Simulation summary

With r²SCAN+rVV10, we obtain for Ti(NMe2)4 adsorbed on 4H-SiC(0001), with one H on each top Si atom (associative (non-dissociative) adsorption at 1.02 nm⁻²) a shortest non-bonded adsorbate H to surface H distance of 2.31 Å, a largest change in Ti-N bond length on adsorption of -0.013 Å and a largest change in C-H bond length on adsorption of 0.012 Å.